DFT results

Calculations on lanthanum-site zinc (Zn_La) in hexagonal La₂O₃ (charge -2, spin 1/2, about Cs symmetry, nucleus: La with 7 O at 2.38 to 2.82 Å, 3.73 Å from the atom with the most spin, mean of 3 alike) with r²SCAN on HSE06 geometries (remark: this charge is never the stable one) yield a Voronoi spin population of the atom of 0.036 electrons.